Task: estimate the HSE06 ΔSCF on r²SCAN geometries result for the nearest metal to an H on metal at an O vacancy holding one H (charge -1; with two electrons trapped on metals) in am-InGaZnO4 (remark: not checked against measurements; a learned potential made the glass; some sites may ionize in a larger cell; some sites include a lasting rearrangement of the glass; most sites are probably less stable than at charge +1).
Answer: 1σ scatter in ΔEB(Zn 2p) over 24 sites where the atom is Zn 0.25 eV

Task: estimate the r²SCAN+rVV10//rev-vdW-DF2 result for the reaction MoP(PF3)3* → Mo(PF3)3* + P* on Mo/N-terminated β-Mo2N(001) (remark: the same calculation in rev-vdW-DF2 missed its lab check; the program warned about an electronic state; no saddle was found on the path).
Answer: proposed-path barrier height above the adsorbed initial state 0.14 eV

Q: What does DFT (r2SCAN) give for B-doped InP (F-43m, 6.1×10²⁰ cm⁻³, 3.12% of In sites substituted) (without spin-orbit coupling, r2SCAN+rVV10 cell size and shape kept as before doping, periodically spaced neutral dopants) (remark: not checked against measurements)?
A: The electron–dopant scattering potential (rms matrix element × cell volume) for states 0.93 Å⁻¹ apart and 0.90 eV from the band edge is 250 eV Å³.

Task: estimate the ωB97M-V//ωB97X-D3(BJ) result for the gas-phase ligand-exchange reaction BH2CH3 + SiH4 → BH3 + SiH3CH3 (remark: not checked against measurements).
Answer: enthalpy change from reactants to products at 298 K 15.4 kJ/mol, ΔGr at 1 bar and 100 °C 18.7 kJ/mol, ΔGr at 1 bar and 200 °C 19.4 kJ/mol, ΔGr at 1 bar and 300 °C 20.1 kJ/mol and ΔGr at 1 bar and 400 °C 20.8 kJ/mol